DFT results

crystal & case & functional & remark & quadrupole coupling C_Q of ⁶⁷Zn [MHz] \\
\hline
InGaZnO4 (amorphous, low density, 4.75 g/cm³) & Zn atom (bonded to 3 O; 3.98 Å from the defect) at an O vacancy (charge +2; the missing O was bonded to 1 In, 1 Ga and 1 Zn; nearest metals In at 2.3 Å, Zn at 2.4 Å, Ga at 2.7 Å, Zn at 2.9 Å and Zn at 3.5 Å) & HSE06 on r2SCAN geometries & such values missed their lab check; a learned potential made the glass; includes a lasting rearrangement of the glass & 57.3 \\